Computed values

rev-vdW-DF2 predicts that the band of the antisymmetric B-H stretch of BH2 bonded to C and Si (one mode per cell) at the reacting site after the step BH3(g) → BH2* + H* (at the two atoms of one dimer (bare Si and bare C)) on bare Si(001) slab with the (2×1) reconstruction (2.4 nm² cell) (remark: the product may have lower forms) has a harmonic wavenumber of 2543 cm-1.